DFT results

1. OH⁻ attack on a SiH2(GeH3)-GeH3 cluster representing SiGe with Si–Ge bond rupture in aqueous medium, associative pathway, 6 additional explicit waters, etchant concentration 1 mol/L: LC-ωPBE-D3(BJ)/SMD//B3LYP-D4 (remark: this method missed its lab check) G(product complex) − G(separated reactants) at 25 °C -51.8 kJ/mol
2. rock-salt MgO with 8 Cd for Mg in 16 formula units, one quasi-random cell, stress-free, space group P1, pseudocubic axes a ≤ b ≤ c, single domain at 0 K and fixed strain: DFT (PBEsol) (remark: not checked against measurements; the gap is narrow, which makes responses unsure; r2SCAN+rVV10 misses the rise in permittivity seen in real (Be,Mg)O films) effective dielectric constant along the c axis over a ±1 MV/cm field range 26.2, polarization change ΔP from 0 to 1 MV/cm along the stiffer of the ±c directions 2.20 μC cm⁻², capacitive energy density on charging to 1 MV/cm along +c or −c, whichever is dielectrically stiffer 1.09 J/cm³, induced polarization at 1 MV/cm in the softer direction along the c axis 2.26 μC cm⁻², stored energy density at 1 MV/cm along c (softer field polarity) 1.13 J/cm³
3. amorphous InGaZnO_x (In/Ga/Zn molar ratio 1/4/1), Zn atom (bonded to 4 O; 4.00 Å from the defect) at interstitial H (charge -1; as H on metal; nearest metals Ga at 1.6 Å, Ga at 2.1 Å, In at 3.1 Å, Ga at 3.3 Å and Ga at 3.4 Å): LAK on r2SCAN geometries (remark: such values missed their lab check; a learned potential made the glass; usually not the lowest form at this charge; includes a lasting rearrangement of the glass) ⁶⁷Zn quadrupole coupling constant (C_Q) 29.7 MHz
4. regular near-interface Hf-O bond for (100)-oriented orthorhombic Hf0.5Zr0.5O2 on amorphous Al2O3, 0.0 Å into the amorphous Al2O3 from interface 1, total charge 0, reaction: among the atoms of Hf-O + H2, a step that breaks Hf-O and H-H and forms Zr-H, Al-H and O-H: RPBE (remark: one path at one site in one model; a more direct path may be much lower; more than one step, with one saddle converged; not checked against measurements) transition-state energy relative to the isolated neutral site and gas-phase H2 2.69 eV